Simulation summary

1. gas-phase reaction Hf(CH3)2Cp2 + cyclo[NHSiH2NHSiH2] → Hf(NHSiH2NHSiH2CH3)(CH3)Cp2, second reactant: a molecular model of a silazane ring of two Si; surface modeled: silicon nitride: ωB97M-V//ωB97X-D3(BJ) (remark: not checked against measurements; a structure keeps a stray imaginary mode) singlet TS enthalpy relative to isolated reactants (T = 298 K) 47.2 kJ mol⁻¹
2. cubic SrTiO₃, As in an interstitial position (Asᵢ): hybrid DFT (HSE06) (remark: this charge state isn't settled) d_min(As–O), q = +5 1.67 angstrom, d_min(As–O), q = +3 1.87 angstrom, d_min(As–O), q = -1 1.85 angstrom
3. In-Ga-Zn oxide (amorphous, 4:1:1 metal atomic ratio), O atom (bonded to 4 In; 3.56 Å from the defect) at an O vacancy holding one H (charge -1; as H on metal; the missing O was bonded to 3 In and 1 Zn; nearest metals Zn at 1.6 Å, In at 2.1 Å, In at 2.2 Å, In at 3.6 Å and In at 3.7 Å): LAK on r2SCAN geometries (remark: such values missed their lab check; a learned potential made the glass; it may ionize in a larger cell; metals trap two of the electrons, and in HSE06 such forms are almost never as stable as charge +1; includes a lasting rearrangement of the glass; the sign means little, as η is near 1) ¹⁷O quadrupole coupling constant (C_Q) -1.74 MHz
4. O vacancy near the Si(001)/SiO₂ boundary (model no. 2), 0.2 Å into the amorphous SiO2 from interface 1, at a site bonded to 2 Si: DFT (r2SCAN) (remark: one site in one model; one charge is only metastable; the same calculation in HSE06 missed its lab check) (+1/0) charge transition level above the Si VBM -2.26 eV